Calculated properties

transition-state theory on r2SCAN+rVV10 predicts that the reaction MoO2Cl2 → MoO2Cl* + Cl* at a full inhibitor layer of butylamine (bound by BuNH2 → C4H10N* + ½ H2; 5.9 per nm²), less one molecule per cell, on clean Mo(110) (1.54 nm² surface unit cell, gas-phase pressure of 10 Pa) (remark: not checked against measurements; from a constrained structure, not a true saddle; the adsorbed precursor is ionized, so this holds only at about one per cell; the inhibitors move aside, over an unknown barrier; the rate leaves out the wait in a deeper state, so may be far too fast; the top may be a constrained point on the way into the layer; with estimated vibrations) has a log₁₀ of the net reaction rate per surface site (s⁻¹) at 250 °C, side reactions ignored of -3.3, a log₁₀ of the net reaction rate per surface site (s⁻¹) at 400 °C, side reactions ignored of -2.6 and a log₁₀ of the net reaction rate per surface site (s⁻¹) at 550 °C, side reactions ignored of -2.2.